Simulation summary

Calculations on Si: silicon with 2 B added and 3 Si removed, in charge state −1, structure c4aeae with PBEsol yield an energy change from the start of -0.34 eV.